DFT results

HgCd$_{5}$S$_{3}$Se$_{3}$ in P3m1, no. 156; HSE06; volumetric mass density: 5.559 g/cc; mean NN distance: 2.592 Å; lattice parameter a: 4.256 Å; c-axis length: 20.87 Å; mean bond length between the Cd site and its 4 nearest neighbours: 2.613 Å
CsN$_{3}$ in R$\bar{3}$m, no. 166; HSE06; volumetric mass density: 2.578 g/cc; mean NN distance: 1.688 Å; lattice parameter a: 4.793 Å; c-axis length: 17.00 Å; mean bond length between the Cs site and its 6 nearest neighbours: 3.225 Å; vs expt.: CsN3 (I4/mcm): density = 3.5 g/cm³ (approximate)
Ba$_{2}$Nb$_{2}$Se$_{2}$OF$_{2}$ in I4/mmm, no. 139; r2SCAN; volumetric mass density: 6.319 g/cc; mean NN distance: 2.494 Å; lattice parameter a: 4.279 Å; mean bond length between the Nb site and its 2 nearest neighbours: 2.140 Å
TaTi$_{2}$W$_{2}$Mo in Amm2, no. 38; r2SCAN; volumetric mass density: 12.54 g/cc; mean NN distance: 2.734 Å; lattice parameter a: 3.185 Å; unit-cell edge length b: 4.508 Å; c-axis length: 13.65 Å; average distance from the Ti site to the atoms in its nearest-neighbour shell: 2.890 Å
Co2Ni4Pt3 in C2/m; r2SCAN; volumetric mass density: 13.79 g/cc; mean NN distance: 2.476 Å; lattice parameter a: 4.594 Å; unit-cell edge length b: 7.905 Å; c-axis length: 6.222 Å; interaxial angle β in the conventional cell: 90.58 °
Cd$_{2}$Hg$_{4}$Se$_{3}$S$_{3}$ in P1, no. 1; r2SCAN; volumetric mass density: 6.840 g/cc; mean NN distance: 2.581 Å; lattice parameter a: 6.976 Å; unit-cell edge length b: 7.390 Å; c-axis length: 7.392 Å; mean S–neighbor distance (4 nearest neighbors): 2.563 Å
Hg3ZnSe3Te in R3m; r2SCAN; volumetric mass density: 7.354 g/cc; mean NN distance: 2.565 Å; lattice parameter a: 8.669 Å; c-axis length: 10.74 Å; mean Se–neighbor distance (4 nearest neighbors): 2.641 Å
Ca2LaLu in P4mm; r2SCAN; volumetric mass density: 4.308 g/cc; mean NN distance: 3.613 Å; lattice parameter a: 3.831 Å; c-axis length: 10.35 Å; mean bond length between the Lu site and its 12 nearest neighbours: 3.658 Å
CSi3 in P2/m; r2SCAN; volumetric mass density: 2.664 g/cc; mean NN distance: 1.958 Å; lattice parameter a: 5.825 Å; unit-cell edge length b: 3.401 Å; c-axis length: 6.061 Å; interaxial angle β in the conventional cell: 91.63 °
ScZrRuPt in F$\bar{4}$3m, no. 216; r2SCAN; volumetric mass density: 10.27 g/cc; mean NN distance: 2.832 Å; lattice parameter a: 6.540 Å; mean bond length between the Pt site and its 8 nearest neighbours: 2.832 Å
MoNb2Al9 in Fmmm; r2SCAN; volumetric mass density: 4.697 g/cc; mean NN distance: 2.687 Å; lattice parameter a: 5.399 Å; unit-cell edge length b: 8.485 Å; c-axis length: 16.19 Å; mean bond length between the Mo site and its 12 nearest neighbours: 2.797 Å
triclinic AlAuIn₂P₂Sb₂ in P1, No. 1; r2SCAN; volumetric mass density: 5.987 g/cc; mean NN distance: 2.499 Å; lattice parameter a: 5.716 Å; unit-cell edge length b: 6.612 Å; c-axis length: 6.705 Å; mean bond length between the Au site and its 4 nearest neighbours: 2.724 Å
AuAgBr$_{6}$ in P312, no. 149; r2SCAN; volumetric mass density: 5.835 g/cc; mean NN distance: 2.577 Å; lattice parameter a: 6.445 Å; c-axis length: 6.204 Å; average distance from the Br site to the atoms in its nearest-neighbour shell: 2.551 Å
FeLa$_{2}$TiO$_{6}$ in P2$_{1}$/c, no. 14; HSE06; volumetric mass density: 6.379 g/cc; mean NN distance: 2.057 Å; lattice parameter a: 5.580 Å; unit-cell edge length b: 5.721 Å; c-axis length: 9.541 Å; interaxial angle β in the conventional cell: 125.3 °
TiTaMo$_{6}$ in Amm2, no. 38; r2SCAN; volumetric mass density: 10.54 g/cc; mean NN distance: 2.728 Å; lattice parameter a: 4.484 Å; unit-cell edge length b: 6.329 Å; c-axis length: 8.932 Å; mean bond length between the Mo site and its 8 nearest neighbours: 2.739 Å
WCo$_{3}$In$_{2}$ in P4/mmm, no. 123; r2SCAN; volumetric mass density: 11.60 g/cc; mean NN distance: 2.621 Å; lattice parameter a: 2.853 Å; c-axis length: 10.38 Å; mean bond length between the Co site and its 12 nearest neighbours: 2.723 Å